Computed values

aqueous [Bi(H3SiO4)(H2O)7]²⁺ ion, dodecahedral, singlet, ligand bound by 1 O, protonated at O ×3; ligand, in any protonation state: silicate
functional: ωB97M-V/SMD//B3LYP-D4 with no outer waters
IAO-derived charge on the bismuth atom: 1.81 e
IAO fragment charge of the H3SiO4 ligand: -0.55 e
mean IAO partial charge on the H₂O ligands: 0.11 e
IAO charge on the most positive H: 0.431 e